Simulation summary

MACE-MPA-0 (machine-learned potential) run on Ti₂CO [R-3m], (10-10) surface, 5.2 Å thick film finished: γ_surf = 2.9 J/m^2